First-principles data

When Sc2SbPO6 (R3m) is calculated with r2SCAN, the formation energy is -2.69 eV/atom.
We ran MACE-MPA-0 (machine-learned potential) on TiVPd4 (C2/m) and found that its shear modulus (Hill average) is 54.70 GPa, its Young's modulus (Hill average) is 147.2 GPa, its Poisson's ratio (Hill average) is 0.346, its longitudinal speed of sound in a polycrystal is 4.899 km/s, its transverse speed of sound in a polycrystal is 2.379 km/s and its elastic Debye temperature is 322.6 K.
We ran MACE-MPA-0 (machine-learned potential) on InAlB2Sb4 (I-42m) (remark: doubtful: it relaxed to a cell whose proportions differ from the given one's by over 8%) and found that its formation energy is 0.26 eV/atom.
We ran PET-OMat-S (machine-learned potential) on Pb2SSe (P4/mmm) and found that its volume is 28.6 Å³/atom.
We ran r²SCAN+D3(BJ) on YCuP2Te6 (P-31c) and found that its volume is 30.3 Å³/atom.
We ran HSEsol on Fe5Co2Ni5 (C2/m) and found that its density of states within about 0.4 eV of the Fermi level is 0.307 states/eV per atom, its spin polarisation near the Fermi level is -33.90 % and its largest spin moment on one atom is 3.311 μB.
When Li3CeSb2 (P-3m1) (sheared by +3.6% between the [11-20] and [1-100] axes) is calculated with PBEsol, the net magnetic moment is 0.16 μB/atom.
When LaY4Ga5 (P4/mmm) is calculated with TASK, the density of states within about 0.2 eV of the Fermi level is 0.386 states/eV per atom.